Task: estimate the GGA-PBEsol result for chalcopyrite copper thiogallate.
Answer: lattice constant a 5.312 Å and lattice constant c 10.54 Å
In the lab, it shows a = 5.36, c = 10.49 Å (chalcopyrite, 298 K).

Q: What does r²SCAN give for a (11-20) slab of trigonal Ga$_{2}$NP (P3m1, #156) (3.5-Å-thick slab)?
A: The ionization potential is 5.7 eV.

Q: What does PET-OMat-S (machine-learned potential) give for TiNbGe2Si2 (C2) (remark: without LO-TO splitting)?
A: The highest zone-center phonon frequency is 361 cm⁻¹.

Q: What does PBE+D3(BJ) give for a nanosheet of orthorhombic CeTe$_{3}$ (cerium tritelluride) (Cmcm, #63) (1 layer thick) (remark: doubtful)?
A: The density of states within about 0.2 eV of the Fermi level is 1.618 states/eV per atom.